Simulation summary

At the HSE06 ΔSCF on r2SCAN+rVV10 geometries level, a surface Ge atom (bonded to 3 Ge, and to B of the adsorbate; 0.4 Å below the adsorbate-free surface's top heavy atom) beside intact adsorbed BCl3 on bare Ge(100), with buckled dimers (p(2×2)) (coverage 0.78 per nm²) (remark: its lab check passed, but had no case like this; partly dissociated, with a bond stretched by over 18%; a 3p hole stands in for the 3d one; at best metastable, as a reacted form is lower) shows a BE(Ge 3d5/2) relative to E_vac of the surface prior to adsorption (single-line experimental calibration) of 33.77 eV and a ΔBE(Ge 3d5/2) vs. the substrate peak of -0.06 eV.